[r²SCAN+rVV10] BaSeS3 in Pnma: S a-axis RMS displacement at 298 K = 0.135 angstrom, S rms displacement from equilibrium along b, ⟨u_b²⟩^(1/2), at 298 K = 0.116 angstrom, square root of the c-axis mean-square displacement (MSD) of S at 298 K = 0.118 angstrom
[r²SCAN+U] Ba2MnSi2O7 in P-421m: square root of the c-axis mean-square displacement (MSD) of Ba at 298 K = 0.088 angstrom, rms thermal displacement of Ba atoms normal to the c axis at 298 K = 0.089 angstrom, square root of the c-axis mean-square displacement (MSD) of Mn at 298 K = 0.102 angstrom, rms thermal displacement of Mn atoms normal to the c axis at 298 K = 0.079 angstrom, square root of the c-axis mean-square displacement (MSD) of Si at 298 K = 0.072 angstrom, rms thermal displacement of Si atoms normal to the c axis at 298 K = 0.076 angstrom